Computed values

crystal; space group; functional; computed direct band gap [eV]
RbBrF6; R-3m; HSE06; 5.402
CsLi2SbBr6; R-3, no. 148; SCAN0; 4.556